Calculated properties

initially bare GaAs(110), after adsorbing 13.3 Cl per nm², reaction Cl(g) → Cl(surface), 1.35 nm² cell; RPBE//r²SCAN+rVV10 (remark: r2SCAN+rVV10 missed its lab check on metals; a rebuilt layer, which a real surface needn't reach); avg. reaction energy, zero to current coverage: -2.55 eV
*MoOI<sub>3</sub> → *MoI<sub>3</sub> + *O on Mo<sub>5</sub>Si<sub>3</sub>(110) (Si-terminated); rev-vdW-DF2 (remark: this method missed its lab check); barrier height from the adsorbed reactant to the transition state: 0.18 eV
amorphous In-Ga-Zn oxide (In:Ga:Zn = 2:1:3), Zn atom (bonded to 3 O; to 4 O without the defect; 1.67 Å from the defect) at an O vacancy holding one H (charge -1; as H on metal; the missing O was bonded to 2 In and 2 Zn; nearest metals Zn at 1.7 Å, In at 1.8 Å, Zn at 2.0 Å, In at 2.4 Å and In at 3.5 Å); r2SCAN (remark: such values missed their lab check; a learned potential made the glass; it may ionize in a larger cell; metals trap two of the electrons, and in HSE06 such forms are almost never as stable as charge +1); ⁶⁷Zn quadrupolar coupling constant C_Q: -13.5 MHz; EFG tensor asymmetry: 0.62
pristine (111) facet of Al, ordered monolayer of the thiol C7H8S (R-SH → RS* + ½ H2, R = benzyl), 4.84 molecules per square nanometre, with 2 in the computational cell; r²SCAN+rVV10 on rev-vdW-DF2 geometries (remark: not checked against measurements; a thicker slab binds a little more weakly); reaction energy per molecule relative to the uncoated surface and gas-phase molecules (negative = favorable): -1.52 eV
beta-Ga<sub>2</sub>O<sub>3</sub>, Mn<sub>Ga</sub>, charge state -1, total spin 5/2, Ga site with CN = 6 (avg. Ga–O 2.00 Å), point group ≈ Cs; r²SCAN on HSE06 geometries; combined contribution of all gallium atoms to the net spin magnetisation: 0.05 electrons; combined contribution of all manganese atoms to the net spin magnetisation: 4.58 electrons; combined contribution of all oxygen atoms to the net spin magnetisation: 0.38 electrons
La/Li-substituted BaTiO<sub>3</sub> in the perovskite structure (1 Ba-site La and 1 Ba-site Li per 8 f.u.), most stable ordering found, relaxed to zero stress, space group P4mm, pc axes ordered a ≤ b ≤ c, single domain at 0 K, clamped lattice; r²SCAN+rVV10 with PBEsol's Born charges and ε∞ (remark: this method missed its lab check; a very soft mode makes the permittivity uncertain along one axis; functionals disagree over twofold along one direction; the cell is polar, so this may be a frozen ferroelectric's response); average static dielectric constant: 1100; static dielectric constant along a: 1640; ε<sub>b</sub>(0): 1640; ε<sub>c</sub>(0): 28.9
amorphous oxide with a metal composition of In:Ga:Zn = 1:1:4, O atom (of a hydroxyl; neighbours Zn at 2.03 Å (which has 4 O), Zn at 2.12 Å (5 O), In at 2.14 Å (5 O); H at 0.995 Å; 1.0 Å from the defect) at interstitial H (charge +1; as a hydroxyl; nearest metals Zn at 2.4 Å, Zn at 2.4 Å, Zn at 2.4 Å, Zn at 2.6 Å and In at 2.7 Å); LAK ΔSCF on r²SCAN geometries (remark: a learned potential made the glass; includes a lasting rearrangement of the glass; without the cell's charged background, about 0.2 eV higher per unit of positive charge); O 1s binding energy relative to the average for oxygen in the defect-free film: 1.09 eV
AlN, Ca<sub>Al</sub>–V<sub>Al</sub> complex, total magnetic moment 0 μB for q = 0 and 1 μB for q = -1; DD-r²SCAN (remark: a lower electronic state was found; such values missed their lab check); free-to-bound emission linewidth at 0 K (electron capture in charge state 0): 0.67 eV; photoluminescence linewidth at 0 K for recombination of a valence-band hole with the defect in charge state -1: 0.61 eV
zinc and germanium co-doped AlN, hexagonal BN-like polymorph with planarity enforced, 25% and 25% of cation sites respectively, zero stress, one Al<sub>24</sub>Zn<sub>12</sub>Ge<sub>12</sub>N<sub>48</sub> special quasirandom structure (SQS); LDA (remark: not checked against measurements); cell parameter a: 3.288 Å; c-axis length: 4.369 Å
hydrogenated amorphous silicon (a-Si:H) containing 10% hydrogen (H<sub>12</sub>Si<sub>108</sub> supercell), one Xe atom; transition-state theory on r²SCAN on r²SCAN+rVV10 geometries (remark: not checked against measurements; a learned potential made the glass; uncertain by an order of magnitude or more; a real film may be far more permeable; in some cells what the saddle joins is unconfirmed, or the barrier is only a lower bound for its path, or another electronic state may be lower, or a lower path may be missing, or one of the path's saddles is unconfirmed, so the barrier may be too low); log10 of the permeation coefficient in mol/(m·s·Pa) (low-pressure limit, 25 °C, median of 5 cells): -126.4; log10 of the permeation coefficient in mol/(m·s·Pa) (low-pressure limit, 200 °C, median of 5 cells): -85.1; log10 of the permeation coefficient in mol/(m·s·Pa) (low-pressure limit, 400 °C, median of 5 cells): -64.2
O vacancy decorated with 2 F atoms in the interfacial region of orthorhombic HfO<sub>2</sub>(100) on amorphous SiO<sub>2</sub>, 0.3 Å from interface 1, on the orthorhombic HfO<sub>2</sub> side; TASK (remark: one site in one model; involves a charge at which the stack's own anions bond to each other; the same calculation in HSE06 missed its lab check); ε(+2/0) above the valence band of orthorhombic-phase HfO<sub>2</sub>: 0.52 eV
SiH<sub>2</sub>I<sub>2</sub> on Ru/Si-terminated RuSi(110) (CsCl type) with 7.2 Cl/nm² precoverage, supercell area of 0.97 nm²; optB88-vdW//rev-vdW-DF2 (remark: the same calculation in rev-vdW-DF2 missed its lab check on clean surfaces; the layer rearranges into a higher form than its reference, and a lower one may exist; an adsorbed state may be short-lived); energy of adsorption (negative = exothermic): -0.82 eV
first intermediate in the aqueous cleavage of the Si-Si bond of SiF<sub>3</sub>-SiH<sub>2</sub>SiH<sub>3</sub> (a cluster model of silicon) by OH⁻, 3 further explicit waters, etchant at 1 mol/L, associative path; at this point: adduct; B3LYP-D4/C-PCM; Si–Si distance to the leaving group: 2.341 Å; new Si–O bond length: 1.860 Å; angle between the newly bound group and the leaving group at the reaction center: 90 deg
non-crystalline Ga-Zn oxide of metal composition Ga:Zn = 2:1, O atom (bonded to 2 Ga and 1 Zn; to 3 Ga without the defect; 2.54 Å from the defect) at interstitial H (charge +1; as a hydroxyl; nearest metals Ga at 2.4 Å, Zn at 2.5 Å, Zn at 2.6 Å, Ga at 2.7 Å and Ga at 3.0 Å); LAK on r²SCAN geometries (remark: such values missed their lab check; a learned potential made the glass; includes a lasting rearrangement of the glass); ¹⁷O C_Q: 4.84 MHz
reaction MoHCp(CO)3* → MoCp(CO)3* + H* on Mo(110) precovered with 1.7 (Cp) per nm², supercell area of 1.75 nm²; r²SCAN+rVV10//rev-vdW-DF2 (remark: the same calculation in rev-vdW-DF2 missed its lab check on clean surfaces' barriers); energy of the activated complex relative to the reactant in the gas phase: -6.20 eV
zinc-blende BN, C<sub>B</sub>–Mg<sub>B</sub> complex, lowest-energy configuration for each charge state; HSE06 (remark: not checked against measurements); donor level (+/0) above E<sub>v</sub>: 0.08 eV; pressure coefficient of the (+1/0) transition level relative to the valence band maximum: 0 meV/GPa; linear pressure coefficient of E<sub>CBM</sub> − ε(+1/0): 3 meV/GPa